Computed values

At the PET-OMat-S+D3(BJ) (machine-learned potential) level, MgMn4SeTe4 in R3m, No. 160 shows a lowest optical phonon frequency at Γ (imaginary shown as negative) of 16.12 cm⁻¹.